DFT results

[r²SCAN+rVV10//rev-vdW-DF2] C6* (ring) → C6* (chain) on RuAl(100) (Al-terminated), chain-C6: a chain of bare carbon atoms, ring-C6: a ring of bare carbon atoms (remark: not checked against measurements): reaction energy (each species adsorbed separately) = -1.59 eV
[RPBE//rev-vdW-DF2] reaction CO* → C* + O* on Ru/Si-terminated CsCl-type RuSi(110) (remark: not checked against measurements): reaction energy (each species adsorbed separately) = 1.68 eV
[optB88-vdW//rev-vdW-DF2] the reaction Co(tmeda)Cl2* + Al(CH3)2Cl* → Co(tmeda)Cl* + Al(CH3)2Cl2* on Al/Co-terminated CoAl(110), tmeda: tetramethylethylenediamine (remark: this method puts whole depositions too far uphill; a bond is so stretched that an adsorbate may be little more than its pieces; a pose with a barely broken bond is lower): reaction energy (each species adsorbed separately) = -1.01 eV
[optB88-vdW//rev-vdW-DF2] the reaction MoBr3* → MoBr2* + Br* on Si-terminated tetragonal MoSi2(112) (remark: this method puts whole depositions too far uphill): reaction energy (each species adsorbed separately) = -0.38 eV
[rev-vdW-DF2] the reaction cyclo[C(CHCH)CHCHCHCH]* + O* → cyclo[C(CHC)CHCHCHCH]* + OH* on Mo(110) (remark: not checked against measurements): reaction energy (each species adsorbed separately) = 0.86 eV
[r²SCAN+rVV10] bare Cu(111), reaction [C6H6N]* + RuCp2 → C5H5* + [C6H6N]Ru(C5H5) (RuCp2 = bis(cyclopentadienyl)ruthenium) at a full inhibitor layer of aniline (bound by aniline → C6H6N* + ½ H2; 5.4 per nm²), less one molecule per cell,, 1.48 nm² cell (remark: not checked against measurements): reaction energy (from the separated reactants to the separated products) = 2.46 eV
[r²SCAN+rVV10] bare (100) face of TiN, reaction CHO2* → CHO* + O* at a full inhibitor layer of HCOOH (bound by HCOOH → CHO2* + ½ H2; 5.6 per nm²), 1.78 nm² cell (remark: this method missed its lab check on layers' densities and losses; the products may lie far above their lowest places): reaction energy (to the adsorbed products) = 2.28 eV
[r²SCAN+rVV10] amorphous CaMgSi2O6, reaction Mg-O + H2O → Mg-OH + H-O of one molecule with one Mg-O bond, lowest found in a search over such bonds (remark: this method missed its lab check on reaction energies; a learned potential made the glass; the search is unsure in glasses with a metal; the attacked bond doesn't fully break; includes a lasting rearrangement of the glass): reaction energy (from the free gas and the empty glass, negative if favourable) = -1.21 eV